Calculated properties

underdense amorphous InGaZnO4 of density 5.24 g/cm³, O atom (bonded to 1 Ga and 2 Zn; to 1 In, 1 Ga and 1 Zn without the defect; 3.29 Å from the defect) at an O vacancy holding one H (charge -1; as H on metal; the missing O was bonded to 1 In, 1 Ga and 1 Zn; nearest metals In at 1.5 Å, Ga at 1.7 Å, Zn at 1.9 Å, Zn at 3.4 Å and Zn at 3.4 Å) / LAK on r2SCAN geometries (remark: such values missed their lab check; a learned potential made the glass; metals trap two of the electrons, and in HSE06 such forms are almost never as stable as charge +1) / ¹⁷O C_Q -3.94 MHz
thermal ALD of Ni2Si on Ni-terminated δ-Ni2Si(100) (axes b < a < c) from Ni(CH2CHCH2)Cp, then SiCl4, then H2, doses: 10 Pa for 2 s then 100 Pa for 10 s then 100 Pa for 10 s, with 5 s purges / a mean-field microkinetic model on rev-vdW-DF2 (worse than guessing on published processes) (remark: this model missed its lab check; growth from the precursor alone may be false; the precursor already loosens a ligand as it lands; the model has no sink for the precursor's carbon, so any that stays limits growth; self-limited growth; the amount may depend on the film's assumed reach) / net Ni GPC at 300 °C 2.5 atoms/nm² / net Si GPC at 300 °C 1.2 atoms/nm² / net Ni GPC at 400 °C 2.7 atoms/nm² / net Si GPC at 400 °C 1.4 atoms/nm²
clean (111) surface of copper, full inhibitor layer of methanethiol (bound by MeSH → CH3S* + ½ H2), grafting density 6.1 molecules/nm², 1.48 nm² simulation cell / r2SCAN+rVV10 / Φ 3.33 eV
Y2CdGe2 (space group P4/mbm), r2SCAN structure / r2SCAN + SOC + Boltzmann transport with a constant mean free path (remark: the same calculation in r2SCAN missed its lab check; a component's sign depends on the scattering that is assumed) / ordinary R_H at 295 K (H ∥ a, low-field limit, negative if electron-like) -3.08 ×10⁻¹⁰ m³/C / ordinary part of the weak-field Hall coefficient at 295 K for H//c (R_H < 0 if electron-like) 22.2 ×10⁻¹⁰ m³/C / ordinary Hall effect (OHE) coefficient averaged over orientations at 295 K (weak field, negative for electrons) 5.34 ×10⁻¹⁰ m³/C